Simulation summary

Calculations on cubic potassium molybdenum oxide KMoO3 (space group #221) (wavelength: 633, thickness: 10) with DFT-PBEsol yield an a* (redness/greenness) of 70, a b* value of -3, a C* (CIE L*C*h) of 70, a solar-weighted absorptance of a planar surface of 38 %, a visible light transmittance of a film 10 nm thick of 97 % and a bandwidth of hyperbolic dispersion of 0.00 eV.